DFT results

At the HSE06 level, Li₂CdSiSe₂Te₂ in Fmm2 shows a volume of 27.1 Å³/atom. According to rVV10, MnPt₅Zn₄ in P4/mmm (remark: without LO-TO splitting) has a top optical phonon of 237 cm-1. According to LDA, Ga₂Te₅ in I4/m ([100] axis strained uniaxially by +2%) (remark: doubtful) has a hole mass (harmonic mean over directions) of 0.471 m_e. According to LDA, AuAsSe₄ in C2/c (remark: doubtful) has a hole mass (harmonic mean over directions) of 0.905 m_e. At the r2SCAN level, Mn₅CuGe₂ in Amm2 ([010] axis strained uniaxially by -3%) shows a net moment of 2.14 μB/atom. At the LDA level, 1T-SnSe₂ in P3̄m1 (+0.75% equibiaxial strain in (101̄0)) (remark: doubtful) shows a hole mass (harmonic mean over directions) of 0.421 m_e. According to HSE06, Ti2MoNi in P4/mmm (on the lattice of Ti2MoPd) has a calculated band gap of 0.00 eV. According to AM05+SOC, Ti₄FeRh in P4/mmm has a density of states within about 0.2 eV of the Fermi level of 0.868 states/eV per atom.